Calculated properties

formula & symmetry & theory & result \\
\hline
Sc5Cu & C2/m & r²SCAN & elastic constant C$_{11}$ 114 GPa; elastic constant C$_{12}$ 36.8 GPa; elastic constant C$_{13}$ 32.7 GPa; elastic constant C$_{22}$ 116 GPa; elastic constant C$_{23}$ 41.7 GPa; elastic constant C$_{33}$ 97.8 GPa \\
N2 P1 Ti4 & Cmcm, no. 63 & r²SCAN & elastic constant C$_{44}$ 98.8 GPa; elastic constant C$_{55}$ 148 GPa; elastic constant C$_{66}$ 156 GPa \\
P1 Sc4 Se3 & Cmmm, no. 65 & r²SCAN & elastic constant C$_{44}$ 40.9 GPa; elastic constant C$_{55}$ 85.4 GPa; elastic constant C$_{66}$ 41.6 GPa \\
Sr3Pt4Zn7 & C2/m & r²SCAN & elastic constant C$_{44}$ 30.4 GPa; elastic constant C$_{55}$ 19.0 GPa; elastic constant C$_{66}$ 25.0 GPa; elastic constant C$_{15}$ -3.0 GPa; elastic constant C$_{25}$ 4.0 GPa; elastic constant C$_{35}$ 8.8 GPa \\